DFT results

Within r²SCAN, an O atom (bonded to 3 Ga; 2.46 Å from the defect) at an O vacancy (charge 0; the missing O was bonded to 2 Ga and 2 Zn; nearest metals Ga at 1.2 Å, Zn at 1.8 Å, Zn at 1.9 Å, Ga at 2.6 Å and Ga at 2.9 Å) in low-density amorphous InGaZnO₄ (5.53 g/cm³) (remark: such values missed their lab check; a learned potential made the glass) is found to have a nuclear quadrupole coupling constant C_Q of ¹⁷O of 5.78 MHz and a η_Q of 0.26.